Compound & Symmetry & System & Theory & Result \\
\hline
CdPb3Se2Te2 & #160 & fixed MgPb3Se2Te2 cell & HSE06 hybrid DFT & calculated band gap 0.88 eV \\
TaW7 & #139 & - & HISS+SOC & density of states within about 0.2 eV of the Fermi level 0.196 states/eV per atom \\